Cu substituting for Si at the Σ13 (510)[001] symmetric tilt grain boundary in diamond-cubic Si, charge 0, GB area of 1.51 nm² per solute atom; r²SCAN (remark: not checked against measurements); segregation energy from a substitutional site in bulk Si (negative if bound) (most stable site): -0.79 eV